Calculated properties

When a neutral Ti-on-Zn antisite in TiNbZn4 in F-43m (24-atom cell, from the pure elements) is calculated with GGA-PBEsol, the formation energy E_f is 0.50 eV.

When the point defect V_Ag[0] in AgCu2SbS4 in I-42m (supercell size: 32 atoms, reference: pure elements) is calculated with SevenNet-0 (machine-learned potential), the formation energy E_f is 0.56 eV.

When the point defect V_Ca[0] in SrCaIr2Si2 in P4mm (supercell size: 24 atoms, reference: pure elements) is calculated with optB88-vdW (remark: doubtful: it includes the strain energy of another functional's geometry), the formation energy E_f is 2.30 eV.

When the point defect V_Ni[0] in Y2Ni3Cu in P63/mmc (supercell size: 36 atoms, reference: pure elements) is calculated with r²SCAN, the formation energy E_f is 2.06 eV.

When the point defect V_Al[0] in TiAgCuAl in P4mm (supercell size: 32 atoms, reference: pure elements) is calculated with MACE-MPA-0 (machine-learned potential), the formation energy E_f is 2.19 eV.

When the point defect Te_Cd[0] in CdHg3Se3Te in R3m (supercell size: 32 atoms, reference: pure elements) is calculated with r2SCAN+D3(BJ), the formation energy E_f is 2.62 eV.

We ran GGA-PBEsol on the point defect V_N[0] (site 4 of 4) in TiW4CN4 in Amm2 (supercell size: 50 atoms, reference: pure elements) and found that its formation energy E_f is 3.79 eV.

We ran r2SCAN+rVV10+SOC on the point defect V_Al[0] (next to 4 Ag and 6 Al) in YAg5Al7 in C2 (supercell size: 26 atoms, reference: pure elements) (remark: doubtful: it includes the strain energy of another functional's geometry) and found that its formation energy E_f is 0.70 eV.

We ran PET-OMat-S (machine-learned potential) on the point defect V_Mg[0] in Mg2LaPt2 in P4/mmm (supercell size: 30 atoms, reference: pure elements) and found that its formation energy E_f is 1.25 eV.

We ran r2SCAN+SOC on the point defect V_W[0] (site 4 of 4) in W7MoN8 in P2 (supercell size: 32 atoms, reference: pure elements) (remark: doubtful: it includes the strain energy of another functional's geometry) and found that its formation energy E_f is -2.86 eV.

We ran GGA-PBEsol on a neutral Ti vacancy (site 2 of 3) in Ti5C3P2 in R-3m (40-atom cell, from the pure elements) and found that its formation energy E_f is 5.72 eV.

We ran LDA on the point defect V_Nb[0] in Sr2LaNbN4 in Pmn21 (supercell size: 32 atoms, reference: pure elements) (remark: doubtful: it includes the strain energy of another functional's geometry) and found that its formation energy E_f is 13.65 eV.

We ran PET-OMat-S (machine-learned potential) on the point defect Ag_Sn[0] (site 1 of 2) in Pd12AgSn3 in P4/mmm (supercell size: 32 atoms, reference: pure elements) and found that its formation energy E_f is 2.01 eV.

When the point defect v_Pd[0] (site 1 of 5) in Y3VPd12 in P4/mmm (supercell size: 32 atoms, reference: pure elements) is calculated with r²SCAN, the formation energy E_f is 1.70 eV.

We ran GGA-PBEsol on a neutral Ba-on-Ca antisite in Ba3Ca in P4/mmm (32-atom cell, Ca-rich) and found that its formation energy E_f is -0.09 eV.

When the point defect S_i[0] in TaNbMo2S8 in Pmm2 (supercell size: 24 atoms, reference: pure elements) is calculated with rVV10, the formation energy E_f is 2.03 eV.

We ran MACE-MPA-0 (machine-learned potential) on the point defect Zn_N[0] (next to 4 Li, 3 Mg and 1 Zn) in Li2MgZnN2 in R3m (supercell size: 24 atoms, reference: pure elements) and found that its formation energy E_f is 4.50 eV.

When a neutral Al-on-Mn antisite in CaMn4Al8 in I4/mmm (26-atom cell, from the pure elements) is calculated with r²SCAN (remark: not the ground state; doubtful: it includes the strain energy of another functional's geometry), the formation energy E_f is -0.31 eV.

We ran GGA-PBEsol on a neutral P-on-Sb antisite (site 2 of 4) in GaAl2PSb2 in P1 (24-atom cell, from the pure elements) and found that its formation energy E_f is -0.79 eV.

We ran HSE on the point defect Sc_Al[0] in Sc3RuAl2 in P4/mmm (supercell size: 24 atoms, reference: pure elements) (remark: doubtful: it includes the strain energy of another functional's geometry) and found that its formation energy E_f is 1.74 eV.

We ran GGA-PBEsol on the point defect Ga_i[0] in Ga6Ge5 in R-3c (44-atom supercell, Ga-rich conditions) and found that its formation energy E_f is 1.54 eV.

We ran PBEsol+D3(BJ) on the point defect P_As[0] (site 2 of 5) in InAl7PAs7 in Cm (supercell size: 32 atoms, reference: pure elements) (remark: doubtful: it includes the strain energy of another functional's geometry) and found that its formation energy E_f is -0.18 eV.

We ran GGA-PBEsol on the point defect Cu_In[0] in Cu2BiInSe4 in I-42m (supercell size: 32 atoms, reference: pure elements) and found that its formation energy E_f is 1.19 eV.

We ran r2SCAN+rVV10 on the point defect Cd_Sn[0] (site 2 of 2) in PbCdSn2Se4 in P2/m (supercell size: 32 atoms, reference: pure elements) and found that its formation energy E_f is -0.56 eV.